Calculated properties

Al1 In1 N4 Sc2 (space group R3m, #160) by PET-MAD-S 1.6 (machine-learned potential) -> modulus of rigidity (Hill average) 140.9 GPa, Hill Young's modulus E_H 346.7 GPa, C11 419.7 GPa, C12 132.7 GPa, C13 92.97 GPa, C33 451.2 GPa
Ca1 Mg4 O5 (space group Immm, #71) by SevenNet-l3i5+D3(BJ) (machine-learned potential) -> modulus of rigidity (Hill average) 99.34 GPa, Hill Young's modulus E_H 241.1 GPa, ν (Hill average) 0.213, longitudinal sound velocity v_l (polycrystalline) 8.806 km s⁻¹, polycrystalline transverse sound velocity 5.316 km s⁻¹, Debye characteristic temperature from elastic data 805.1 K
As4 Ru1 (space group P2_1/c, #14) by DFT-PBE -> modulus of rigidity (Hill average) 65.66 GPa, Hill Young's modulus E_H 164.2 GPa, ν (Hill average) 0.251, longitudinal sound velocity v_l (polycrystalline) 5.350 km s⁻¹, polycrystalline transverse sound velocity 3.087 km s⁻¹, Debye characteristic temperature from elastic data 380.3 K
CsGeCl3 (space group R3m) by DFT-PBEsol -> modulus of rigidity (Hill average) 10.39 GPa, Hill Young's modulus E_H 24.80 GPa, C11 27.25 GPa, C12 5.67 GPa, C13 8.44 GPa
fcc Ca (space group Fm-3m, #225) by PET-MAD-S 1.6 (machine-learned potential) -> modulus of rigidity (Hill average) 10.81 GPa, Hill Young's modulus E_H 26.94 GPa, C11 23.94 GPa, C12 14.57 GPa, C44 18.72 GPa, ν (Hill average) 0.246 [measured: shear modulus 7.85 GPa (0 K), Young's modulus 20.7 GPa, C11 27 GPa, C12 16 GPa (single crystal), C44 14 GPa (single crystal), Poisson's ratio 0.31 (348 K)]
fluorite-type AuIn2 by MACE-MPA-0 (machine-learned potential) -> modulus of rigidity (Hill average) 16.58 GPa, Hill Young's modulus E_H 44.99 GPa, C11 75.22 GPa, C12 40.73 GPa, C44 16.16 GPa
wurtzite AlAs (space group P6_3mc, #186), lattice fixed to that of GaAs by PET-OMat-S (machine-learned potential) -> modulus of rigidity (Hill average) 40.99 GPa, Hill Young's modulus E_H 101.7 GPa, C11 125.8 GPa, C12 42.82 GPa, C13 28.43 GPa, C33 137.9 GPa [measured: unstrained AlAs (F-43m): shear modulus 44 GPa, Young's modulus 116 GPa]
Ba2PbSnO6 (space group P4/mmm) by MACE-MPA-0 (machine-learned potential) -> modulus of rigidity (Hill average) 65.27 GPa, Hill Young's modulus E_H 164.3 GPa, ν (Hill average) 0.258, longitudinal sound velocity v_l (polycrystalline) 5.196 km s⁻¹, polycrystalline transverse sound velocity 2.966 km s⁻¹, Debye characteristic temperature from elastic data 392.8 K
Co1 Fe1 Ni5 Pt1 (space group P4/mmm, #123) by EAM (force field) -> modulus of rigidity (Hill average) 67.24 GPa, Hill Young's modulus E_H 179.7 GPa, C11 237.6 GPa, C12 156.5 GPa, C13 162.6 GPa, C33 207.7 GPa
Ag2 I3 (space group R-3c, #167) by DFT-PBEsol -> modulus of rigidity (Hill average) 4.21 GPa, Hill Young's modulus E_H 12.14 GPa, ν (Hill average) 0.442, longitudinal sound velocity v_l (polycrystalline) 2.512 km s⁻¹, polycrystalline transverse sound velocity 0.811 km s⁻¹, Debye characteristic temperature from elastic data 87.56 K
ordered In0.5Ga0.5N (space group P4/mmm, #123), lattice fixed to that of InScN2 by PET-MAD-S 1.6 (machine-learned potential) -> modulus of rigidity (Hill average) 89.76 GPa, Hill Young's modulus E_H 219.1 GPa, C11 296.3 GPa, C12 -1.65 GPa, C13 101.1 GPa, C33 183.1 GPa
Bi1 Li1 O3 (space group R-3c, #167) by PBE+D3 -> modulus of rigidity (Hill average) 53.93 GPa, Hill Young's modulus E_H 137.1 GPa, C11 180.8 GPa, C12 71.29 GPa, C13 66.73 GPa
full-Heusler MnRh2Sn by MACE-MPA-0 (machine-learned potential) -> modulus of rigidity (Hill average) 40.51 GPa, Hill Young's modulus E_H 113.2 GPa, C11 196.9 GPa, C12 177.9 GPa, C44 94.26 GPa, ν (Hill average) 0.398
Al2O3 (space group R3m) by CHGNet 0.3.0 (machine-learned potential) -> modulus of rigidity (Hill average) 90.42 GPa, Hill Young's modulus E_H 237.0 GPa, ΔE relative to C2/m 59.60 meV/atom, ν (Hill average) 0.311, longitudinal sound velocity v_l (polycrystalline) 9.504 km s⁻¹, polycrystalline transverse sound velocity 4.980 km s⁻¹ [measured: Al2O3 (R-3c): Young's modulus 379 GPa (FP alumina fibre); Al2O3 (corundum, R-3c): longitudinal speed of sound 11.15 km/s; Al2O3 (phase not stated): shear modulus 148.14 GPa, Poisson's ratio 0.26 (typical value); Al2O3 (α-corundum structure, R-3c): transverse speed of sound 6.35 km/s (polycrystal, bulk density 3.987 g/cm3)]
Co3 Mo1 (space group Pm-3m, #221) by PET-OMat-S (machine-learned potential) -> modulus of rigidity (Hill average) 120.0 GPa, Hill Young's modulus E_H 308.4 GPa, C11 346.6 GPa, C12 185.4 GPa, C44 156.7 GPa, ν (Hill average) 0.285
Au1 I1 (space group P4_2/ncm, #138) by r2SCAN+D3(BJ) -> modulus of rigidity (Hill average) 7.03 GPa, Hill Young's modulus E_H 18.38 GPa, C11 26.24 GPa, C12 8.71 GPa, C13 12.17 GPa